DFT results

Crystal & Space group & Method & Result \\
\hline
C$_{24}$H$_{21}$F$_{2}$NO$_{3}$ & P1 & r²SCAN+rVV10 & shear elastic modulus 6.5 GPa; Young modulus 16.9 GPa; Poisson's ratio 0.30; ρ 1.47 g/cm³; hydrostatic bulk modulus 11.9 GPa; universal anisotropy 2.8 \\
YMgPd2 & P4/mmm & r2SCAN meta-GGA & imaginary part of the interband dielectric function at 3 eV 7.8; imaginary part of the interband dielectric function at 5 eV 6.1 \\
InNi$_{5}$Te & P4/mmm & r2SCAN meta-GGA & resistivity × MFP, worst axis 15.7 ×10⁻¹⁶ Ω m² \\
Sc$_{5}$Te$_{8}$ & C2/m & r²SCAN+rVV10 & shortest Sc–Te distance 2.84 angstrom \\
Cs$_{2}$SiH$_{6}$ & P-3m1 & r²SCAN shifted to the HSE06 gap & direct-transition absorption onset at α = 1 × 10⁴ cm⁻¹ 4.47 eV; calculated absorption threshold measured from the band-gap energy 1.21 eV; direct-transition absorption onset at α = 10 × 10⁴ cm⁻¹ 4.89 eV; direct contribution to the absorption coefficient at 589 nm 0.00 per μm; ideal solar cell efficiency for a 0.5 μm thick absorber with direct absorption only 0.1 % \\
Rb$_{2}$TeO$_{3}$ & C2/m & r2SCAN meta-GGA & conduction-band effective mass 1.40 mₑ \\
PdF$_{2}$ & Pbca & r²SCAN shifted to the HSE06 gap & calculated absorption threshold measured from the band-gap energy 0.02 eV; direct-transition absorption onset at α = 10 × 10⁴ cm⁻¹ 2.81 eV; direct contribution to the absorption coefficient at 589 nm 0.00 per μm; ideal solar cell efficiency for a 0.5 μm thick absorber with direct absorption only 8.0 % \\
Eu$_{4}$AmO$_{10}$B$_{3}$ & Cm & r2SCAN meta-GGA & magnetisation μ$_{0M}$ 1.55 T; electron spin polarisation at ε$_{F}$ 100 % \\